Ir5Mo [Cmmm], at 4 GPa by r2SCAN (remark: without LO-TO splitting) => highest zone-center phonon 233 cm⁻¹
Al2BIn3Sb6 [Pmm2] by PBEsol (remark: without LO-TO splitting) => highest zone-center phonon 512 cm⁻¹